{"compound": "orthorhombic La₂NiRh₂", "space_group": "Cmce, no. 64", "method": "r2SCAN meta-GGA", "interband part of Im ε(ω) at a photon energy of 3 eV": 18, "interband part of Im ε(ω) at a photon energy of 5 eV": 8.3}
{"compound": "tetragonal NbPd₆Bi", "space_group": "P4/mmm, no. 123", "method": "r2SCAN meta-GGA", "interband part of Im ε(ω) at a photon energy of 0.5 eV": 45, "interband part of Im ε(ω) at a photon energy of 0.75 eV": 40, "interband part of Im ε(ω) at a photon energy of 1 eV": 51, "interband part of Im ε(ω) at a photon energy of 1.25 eV": 47, "interband part of Im ε(ω) at a photon energy of 1.5 eV": 32, "interband part of Im ε(ω) at a photon energy of 2 eV": 32}
{"compound": "rhombohedral Sc₄Cu₂AuZn", "space_group": "R3̄m, no. 166", "method": "r2SCAN meta-GGA", "interband part of Im ε(ω) at a photon energy of 0.5 eV": 71, "interband part of Im ε(ω) at a photon energy of 0.75 eV": 29, "interband part of Im ε(ω) at a photon energy of 1 eV": 14, "interband part of Im ε(ω) at a photon energy of 1.25 eV": 10, "interband part of Im ε(ω) at a photon energy of 1.5 eV": 11, "interband part of Im ε(ω) at a photon energy of 2 eV": 8.2}
{"compound": "Pt2GaSi2", "space_group": "P63/mmc", "method": "r2SCAN meta-GGA", "interband part of Im ε(ω) at a photon energy of 0.5 eV": 47, "interband part of Im ε(ω) at a photon energy of 0.75 eV": 34, "interband part of Im ε(ω) at a photon energy of 1 eV": 25, "interband part of Im ε(ω) at a photon energy of 1.25 eV": 21, "interband part of Im ε(ω) at a photon energy of 1.5 eV": 13, "interband part of Im ε(ω) at a photon energy of 2 eV": 9.5}
{"compound": "orthorhombic TiNbAuZn", "space_group": "Pmmm, no. 47", "method": "r2SCAN meta-GGA", "interband part of Im ε(ω) at a photon energy of 3 eV": 17, "interband part of Im ε(ω) at a photon energy of 5 eV": 4.7}
{"compound": "hexagonal Ca₃Mg₃InGa₂", "space_group": "P6̄2m, no. 189", "method": "r2SCAN meta-GGA", "interband part of Im ε(ω) at a photon energy of 0.5 eV": 39, "interband part of Im ε(ω) at a photon energy of 0.75 eV": 21, "interband part of Im ε(ω) at a photon energy of 1 eV": 16, "interband part of Im ε(ω) at a photon energy of 1.25 eV": 37, "interband part of Im ε(ω) at a photon energy of 1.5 eV": 39, "interband part of Im ε(ω) at a photon energy of 2 eV": 19}
{"compound": "MnNiGa2", "space_group": "P4/mmm", "method": "r2SCAN meta-GGA", "interband part of Im ε(ω) at a photon energy of 0.5 eV": 33, "interband part of Im ε(ω) at a photon energy of 0.75 eV": 24, "interband part of Im ε(ω) at a photon energy of 1 eV": 20, "interband part of Im ε(ω) at a photon energy of 1.25 eV": 16, "interband part of Im ε(ω) at a photon energy of 1.5 eV": 15, "interband part of Im ε(ω) at a photon energy of 2 eV": 16}
{"compound": "tetragonal Ca₂Mg", "space_group": "I4/mmm, no. 139", "method": "r2SCAN meta-GGA", "interband part of Im ε(ω) at a photon energy of 0.5 eV": 38, "interband part of Im ε(ω) at a photon energy of 0.75 eV": 25, "interband part of Im ε(ω) at a photon energy of 1 eV": 21, "interband part of Im ε(ω) at a photon energy of 1.25 eV": 12, "interband part of Im ε(ω) at a photon energy of 1.5 eV": 7.1, "interband part of Im ε(ω) at a photon energy of 2 eV": 3.9}
{"compound": "tetragonal Ca₅Ag₄Sn", "space_group": "P4/mmm, no. 123", "method": "r2SCAN meta-GGA", "interband part of Im ε(ω) at a photon energy of 3 eV": 5.3, "interband part of Im ε(ω) at a photon energy of 5 eV": 3.4}
{"compound": "monoclinic Ag₂Zn₂Al", "space_group": "C2/c, no. 15", "method": "r2SCAN meta-GGA", "interband part of Im ε(ω) at a photon energy of 3 eV": 16, "interband part of Im ε(ω) at a photon energy of 5 eV": 2.7}
{"compound": "monoclinic Hf₅P₆", "space_group": "C2/m, no. 12", "method": "r2SCAN meta-GGA", "interband part of Im ε(ω) at a photon energy of 0.5 eV": 19, "interband part of Im ε(ω) at a photon energy of 0.75 eV": 12, "interband part of Im ε(ω) at a photon energy of 1 eV": 10, "interband part of Im ε(ω) at a photon energy of 1.25 eV": 9.2, "interband part of Im ε(ω) at a photon energy of 1.5 eV": 12, "interband part of Im ε(ω) at a photon energy of 2 eV": 10}
{"compound": "cubic NbFe₄Au", "space_group": "F4̄3m, no. 216", "method": "r2SCAN meta-GGA", "interband part of Im ε(ω) at a photon energy of 0.5 eV": 49, "interband part of Im ε(ω) at a photon energy of 0.75 eV": 69, "interband part of Im ε(ω) at a photon energy of 1 eV": 58, "interband part of Im ε(ω) at a photon energy of 1.25 eV": 39, "interband part of Im ε(ω) at a photon energy of 1.5 eV": 35, "interband part of Im ε(ω) at a photon energy of 2 eV": 24}
{"compound": "monoclinic Ag₈Zn₃Al₂", "space_group": "C2/m, no. 12", "method": "r2SCAN meta-GGA", "interband part of Im ε(ω) at a photon energy of 3 eV": 8.6, "interband part of Im ε(ω) at a photon energy of 5 eV": 3.7}
{"compound": "tetragonal ScSbTe", "space_group": "I4/mmm, no. 139", "method": "r2SCAN+rVV10", "interband part of Im ε(ω) at a photon energy of 3 eV": 18, "interband part of Im ε(ω) at a photon energy of 5 eV": 7.4}
{"compound": "rhombohedral MnSbS₂", "space_group": "R3̄m, no. 166", "method": "r2SCAN meta-GGA", "interband part of Im ε(ω) at a photon energy of 0.5 eV": 51, "interband part of Im ε(ω) at a photon energy of 0.75 eV": 25, "interband part of Im ε(ω) at a photon energy of 1 eV": 12, "interband part of Im ε(ω) at a photon energy of 1.25 eV": 11, "interband part of Im ε(ω) at a photon energy of 1.5 eV": 13, "interband part of Im ε(ω) at a photon energy of 2 eV": 10}
{"compound": "hexagonal SrIr₃Sn₂", "space_group": "P6/mmm, no. 191", "method": "r2SCAN meta-GGA", "interband part of Im ε(ω) at a photon energy of 0.5 eV": 54, "interband part of Im ε(ω) at a photon energy of 0.75 eV": 44, "interband part of Im ε(ω) at a photon energy of 1 eV": 32, "interband part of Im ε(ω) at a photon energy of 1.25 eV": 22, "interband part of Im ε(ω) at a photon energy of 1.5 eV": 15, "interband part of Im ε(ω) at a photon energy of 2 eV": 17}